KNaPbCl6 [P-31c] was studied in r2SCAN+rVV10 (remark: the crystal is unstable), where its Cl2 release energy equals -0.26 eV per molecule. Within r2SCAN+rVV10, Rb2KCuCl6 [P21/c] is found to have a Cl2 release energy of 0.61 eV per molecule and a mass of Cl2 liberated in step 1 per unit mass of starting material of 7.3 %. K2CuCl3 [Pnma] was studied in r2SCAN+rVV10, where its Cl2 release energy equals 2.58 eV per molecule and its mass of Cl2 liberated in step 1 per unit mass of starting material equals 14.3 %. Within r2SCAN+rVV10, vacancy-ordered double perovskite potassium hexachloropalladate(IV) is found to have a Cl2 release energy of 1.57 eV per molecule and a mass of Cl2 liberated in step 1 per unit mass of starting material of 17.8 %.